DFT results

vanadomalayaite (VCaSiO5) was studied in HSE06, where its calculated direct band gap equals 2.45 eV, its theoretical density equals 3.69 g/cm³ and its formation energy ΔEcp relative to the most competing phases equals 12 meV/atom.

Na2Zn2C12O12·2H2O [P21/c] was studied in HSE06, where its calculated direct band gap equals 4.58 eV.

spinel In2ZnO4 [Fd-3m] was studied in HSE06, where its calculated direct band gap equals 2.99 eV, its theoretical density equals 6.71 g/cm³ and its formation energy ΔEcp relative to the most competing phases equals 29 meV/atom.

GeIrSe [P21/c] was studied in HSE06, where its calculated direct band gap equals 1.28 eV and its calculated band gap in the presence of spin-orbit coupling equals 0.70 eV.